Computed values

[HSE06] C13H12BrN3O4 in Cc, No. 9: calculated bandgap energy = 3.7 eV
[r2SCAN] Ca2Pd3Pt in R-3m, No. 166: CIE L* = 80, CIE a* = 3, CIELAB b* = 7, CIELAB chroma C* = 8
[r2SCAN] K2BeSi4O10 in P21/c, No. 14: nearest-neighbour Si–O distance = 1.57 angstrom, nearest-neighbour Be–O distance = 1.60 angstrom, nearest-neighbour K–O distance = 2.65 angstrom
[r2SCAN] LaSc2Mg9 in R-3m, No. 166: DOS at the Fermi level = 0.81 per eV per atom